Computed values

Formula & Space group & Method & Difference between the lowest direct and fundamental band gaps (E$_{dir}$ − E$_g$) in DD-r2SCANH [eV] \\
\hline
monoclinic BaPb(CO$_3$)$_2$ & Pm, No. 6 & DD-r²SCANH with spin-orbit coupling & 0.13 \\
MgZnAs4 & F222 & DD-r²SCANH with spin-orbit coupling & 0.00 \\
orthorhombic Li$_2$CuAlAs$_2$ & Ibam, No. 72 & DD-r²SCANH with spin-orbit coupling & 0.44 \\
hexagonal CaIn$_2$N$_2$ & P6$_3$/mmc, No. 194 & DD-r²SCANH with spin-orbit coupling & 0.00 \\